| Formula | Symmetry | Method | Birefringence | Refractive index |
|---|---|---|---|---|
| monoclinic RbInS2 (rubidium indium sulfide) | #15 | r²SCAN, of the electrons alone, at long wavelengths | 0.079 | 2.007 |
| tetragonal LaLuTi2O5S2 | #107 | r²SCAN, of the electrons alone, at long wavelengths | 0.005 | 2.502 |